DFT results

## CsCl-type CuY(110) surface, 9.7 Å film
DFT (PBE) results
density of states within about 0.2 eV of the Fermi level: 0.855 states/eV per atom

## monoclinic SnCu₂Ag(010) surface (P2₁/m), 8.7 Å film
r2SCAN meta-GGA results
density of states within about 0.2 eV of the Fermi level: 0.290 states/eV per atom

## hexagonal ordered Si₀.₅Sn₀.₅(11-20) surface (P6₃/mmc), 5.7 Å film
DFT (PBEsol) results
density of states within about 0.2 eV of the Fermi level: 0.554 states/eV per atom

## monoclinic Mo₂WNb₂(110) surface (C2/m), 8.5 Å film
revPBE results
density of states within about 0.2 eV of the Fermi level: 0.818 states/eV per atom

## orthorhombic PdCo₄(010) surface (Immm), 7.1 Å film
DFT (PBE) results
density of states within about 0.2 eV of the Fermi level: 1.240 states/eV per atom
spin polarisation near the Fermi level: -76.82 %
largest spin moment on one atom: 1.901 μB

## ε-tantalum nitride(10-10) surface (P-62m), 12.0 Å film
DFT (PBEsol) results
density of states within about 0.2 eV of the Fermi level: 0.356 states/eV per atom

## orthorhombic CoW₂B₂(100) surface (Immm), 6.3 Å film
DFT-LDA results
density of states within about 0.2 eV of the Fermi level: 0.557 states/eV per atom

## hcp magnesium(0001) surface, 12.8 Å film
DFT-LDA results
remark: doubtful: the k-mesh, or the interpolation on it, may be too coarse
density of states within about 0.2 eV of the Fermi level: 0.484 states/eV per atom